First-principles data

| Compound | Space group | Theory | Density [g/cc] | Formation energy with respect to competing phases [meV per atom] | Cohesive energy per atom [eV atom⁻¹] | measured |
|---|---|---|---|---|---|---|
| half-Heusler ZrNiSn | No. 216 | PBE | 7.67 | -176 | 5.40 | density 7.81 g/cm³ (MgAgAs type, X-ray density, X-ray powder diffraction) |